Calculated properties

| Compound | Symmetry | Case | Functional | Result |
|---|---|---|---|---|
| CdMgSSe | P-4m2 | - | r²SCAN | lowest optical phonon at the zone centre (negative if imaginary) 45.60 cm⁻¹ |
| Al2CaTe4 | I422 | - | PET-OMAD-S (machine-learned potential) | lowest optical phonon at the zone centre (negative if imaginary) 46.99 cm⁻¹; mean lattice thermal conductivity at 300 K 1.298 W/(m K); lattice thermal conductivity across the c axis at 300 K 0.798 W/(m K); lattice thermal conductivity along the c axis at 300 K 2.296 W/(m K); mean lattice thermal conductivity at 300 K with a single isotope of each element 1.306 W/(m K) |
| Cl4CuNa3 | I-42m | - | PBEsol | lowest optical phonon at the zone centre (negative if imaginary) 58.17 cm⁻¹; mean electronic relative permittivity 2.595; long-wavelength refractive index (mean over directions) 1.611 |
| InS4SbZn | Imma | - | r²SCAN | lowest optical phonon at the zone centre (negative if imaginary) 19.91 cm⁻¹; mean lattice thermal conductivity at 300 K 1.575 W/(m K); mean lattice thermal conductivity at 300 K with a single isotope of each element 1.577 W/(m K) |
| NbCdCl4 | C2/m | - | r2SCAN+D3(BJ) | lowest optical phonon at the zone centre (negative if imaginary) 29.28 cm⁻¹ |
| AgCl6CsFrTl | F-43m | - | PET-MAD-S 1.6 (machine-learned potential) | lowest optical phonon at the zone centre (negative if imaginary) 40.87 cm⁻¹ |
| Br2FLa | P63/mmc | +1.5% strain along the [11-20] axis, no transverse cell relaxation | PET-MAD-S 1.6+D3(BJ) (machine-learned potential) | lowest optical phonon at the zone centre (negative if imaginary) 18.55 cm⁻¹ |
| L12 TiPd3 | Pm-3m | - | r²SCAN | lowest optical phonon at the zone centre (negative if imaginary) 138.1 cm⁻¹ |
| Ba4MgAl | P4/mmm | - | HSE06 | lowest optical phonon at the zone centre (negative if imaginary) 26.66 cm⁻¹ |
| CuNi2Pt2Ru3 | Fmmm | +1% isotropic strain within the (001) plane | PBEsol | lowest optical phonon at the zone centre (negative if imaginary) 70.71 cm⁻¹ |
| BeCd4SeTe4 | Imm2 | - | PET-OMat-S (machine-learned potential) | lowest optical phonon at the zone centre (negative if imaginary) 28.48 cm⁻¹ |
| Al3Zn | P-6m2 | - | LDA | lowest optical phonon at the zone centre (negative if imaginary) 43.62 cm⁻¹ |
| Pb7Pd5 | I4mm | - | r²SCAN | lowest optical phonon at the zone centre (negative if imaginary) 33.40 cm⁻¹ |
| Na2S5 | C2/m | - | r²SCAN | lowest optical phonon at the zone centre (negative if imaginary) -136.3 cm⁻¹ |
| AlC2W2Zr3 | P3m1 | - | SevenNet-0 (machine-learned potential) | lowest optical phonon at the zone centre (negative if imaginary) 41.66 cm⁻¹ |
| Br3ClH3I2Y3 | Cm | in the Ac3H3I2ClBr3 lattice | PET-OMat-S+D3(BJ) (machine-learned potential) | lowest optical phonon at the zone centre (negative if imaginary) 63.71 cm⁻¹ |
| Pb5Se4Te | R-3m | P = 8 GPa | r²SCAN | lowest optical phonon at the zone centre (negative if imaginary) 40.93 cm⁻¹ |
| SrAsH | P21/m | - | PBEsol0+SOC | lowest optical phonon at the zone centre (negative if imaginary) 63.45 cm⁻¹ |
| AgBi2La | P4/nmm | - | r²SCAN | lowest optical phonon at the zone centre (negative if imaginary) 34.84 cm⁻¹ |
| Cd5SSe3Te | R3m | at 2 GPa | HSE06 | lowest optical phonon at the zone centre (negative if imaginary) 21.63 cm⁻¹ |
| Al2AsIn2P3 | P-4m2 | in the In2Ga2P3As lattice | PET-OMAD-S (machine-learned potential) | lowest optical phonon at the zone centre (negative if imaginary) 48.78 cm⁻¹ |
| O4PdSe | C2/c | [100] axis strained uniaxially by +3.6% | PBEsol | lowest optical phonon at the zone centre (negative if imaginary) 95.10 cm⁻¹; mean electronic relative permittivity 4.779; long-wavelength refractive index (mean over directions) 2.186 |
| NbPt3 | I4/mmm | - | PET-OMat-S (machine-learned potential) | lowest optical phonon at the zone centre (negative if imaginary) 111.0 cm⁻¹ |
| In4GaAs4Sb | R3m | - | r²SCAN | lowest optical phonon at the zone centre (negative if imaginary) 28.99 cm⁻¹ |